Simulation summary

formula & space group & case & theory & remark & result \\
\hline
NaLiCd$_3$O$_4$ & No. 8 & - & TASK & - & calculated smallest direct gap 1.783 eV \\
BiSb3Se4Te2 & Pm & - & rVV10 & - & volume 31 Å^3/atom \\
SrLaAuIn & No. 216 & - & PBEsol & - & incompressibility 51 GPa \\
K$_2$In$_2$Si$_3$GeO$_{12}$ & No. 1 & - & r²SCAN & - & largest normal-mode wavenumber at the simulation cell's Brillouin-zone center 1018 cm^-1; E$_{mix}$ (ref. KInGe$_2$O$_6$ and KInSi$_2$O$_6$, both C2/c) 2.738 meV/atom \\
Sr$_2$AsCl & No. 166 & - & LDA & - & conduction-band effective mass 0.39 m_e \\
LiYLuF$_7$ & No. 38 & - & r²SCAN & doubtful & m$_h$* (harmonic average over directions) 3.758 m_e \\
Cs2ZnCl3F2 & Amm2 & - & HSE03 & - & calculated energy band gap 0.0 eV \\
Ga$_3$N$_2$As & No. 156 & (10$\bar{1}$0)-plane biaxial strain: +2%, cell clamped out of plane & PBEsol & - & lowest zone-center optical phonon frequency (negative if imaginary) 41.16 cm^-1 \\